Simulation summary

We ran HSE06 on r2SCAN geometries on an O atom (bonded to 2 In and 1 Zn at 1.97 to 2.14 Å) in amorphous InGaZnO4 (cooled at 3 K/ps) (defect-free, quenched sample 7) (remark: such values missed their lab check; a learned potential made the glass; the sign means little, as η is near 1) and found that its ¹⁷O quadrupolar coupling constant C_Q is -4.03 MHz.